Computed values

| crystal | symmetry | system | theory | remark | result |
|---|---|---|---|---|---|
| bare monoclinic HfO2(001) | - | surface Hf atom (bonded to 4 O and H; 0.9 Å below the adsorbate-free surface's top heavy atom) beside intact adsorbed B2H6, coverage 0.95 per nm² | HSE06 ΔSCF on r²SCAN+rVV10 geometries | its lab check passed, but had no case like this; the surface is metastable, as it has a lower form; at best metastable, as a reacted form is lower; a bond of the surface opens; less sure for a transition metal in a compound | binding energy offset of the hafnium 4f7/2 photoemission peak from the substrate's own peak 0.37 eV |
| Rh interstitial in a-In<sub>2</sub>O<sub>3</sub> | - | E<sub>F</sub> halfway between the valence and conduction band edges | PBEsol on r²SCAN geometries | not checked against measurements; a learned potential made the glass; charge or spin leaves the guest in some cells; this method may prefer other sites | preferred charge state 3 e |
| bare Ge(100), with buckled dimers (p(2×2)) | - | reaction AlCl3 → AlCl2* + Cl* (dissociative adsorption), 1.28 nm² cell | r²SCAN+rVV10 | the saddle may be that of another motion | d(Al–Ge) at the TS (bond formed) 2.42 Å; d(Cl–Ge) at the TS (bond formed) 2.21 Å; d(Al–Cl) at the TS (bond cleaved) 4.04 Å; lower bound on ν<sub>imag</sub> at the transition state 16 1/cm |
| hydroxylated rutile SnO2(110), with 4.7 terminal OH and 4.7 bridging OH per nm² | - | etch step *Sn + *OH + HF(g) → *Sn-F + H2O(g) (HF turning OH into H2O), 1.29 nm² cell | r²SCAN+rVV10 | not checked against measurements; sensitive to the slab's thickness | energy change on adsorption of the intact reactant (negative if bound) -0.76 eV; overall reaction energy (isolated reactants to isolated products) -0.22 eV; energy of reaction for the most favourable site examined, with reactants and products at infinite separation -0.22 eV |
| BN | P63/mmc | layered hexagonal structure, in tension along [2-1-10], other stresses relaxed | r²SCAN+rVV10 | - | tensile stress (true) at 1% extension 8.63 GPa; tensile stress (true) at 2.5% extension 20.8 GPa; tensile stress (true) at 5% extension 39.1 GPa; tensile stress (true) at 7.5% extension 54.8 GPa; tensile stress (true) at 10% extension 68.3 GPa; tensile stress (true) at 12.5% extension 80.0 GPa |
| β-Si3N4(0001) with 6.0 NH2 and 6.0 NH per nm² | - | band of the bend of NH bonded to Ru and Si (mixed with the bend of NH bonded to two Si; rock of CH2 bonded to two C; the lower in wavenumber of 2 such; one mode per cell) at the reacting site after the step N-H* + Ru(EtCp)(dmpd) → N-Ru(EtCp)* + Hdmpd (dmpd = 2,4-dimethylpentadienyl), 1.5 nm² cell | r²SCAN+rVV10 | the product may have lower forms | contribution of the assigned motion to the band 29 % |
| H-passivated 4H-SiC(000-1), one H on each outermost C, after 2.0 O per nm² have been taken up | - | reaction 1/2 O2(g) → O(surface), surface area of 0.98 nm² per cell | RPBE//r²SCAN+rVV10 | r2SCAN+rVV10 missed its lab check on metals; a rebuilt layer, which a real surface needn't reach; on the hexagonally stacked one of this polytype's two terraces | mean ΔE<sub>rxn</sub> from zero up to this coverage -1.70 eV; mean energy of reaction for raising the coverage from 1.0 per nm² to this value -1.85 eV |
| H-elimination step Mo((CH<sub>3</sub>)<sub>3</sub>CN)2(N(CH<sub>3</sub>)<sub>2</sub>)2* → Mo(CH<sub>3</sub>C(CH<sub>2</sub>)(CH<sub>3</sub>)N)((CH<sub>3</sub>)<sub>3</sub>CN)(N(CH<sub>3</sub>)<sub>2</sub>)2* + H* on an Mo(110) surface carrying 14.3 Al atoms nm⁻² | - | in-plane cell area 1.75 nm² | rev-vdW-DF2 | this method missed its lab check on clean surfaces' barriers | energy barrier for the surface reaction from the adsorbed initial state 1.20 eV; energy of the activated complex relative to the reactant in the gas phase -0.87 eV; change in transition-state energy from the clean surface, with both energies relative to the gas 3.05 eV |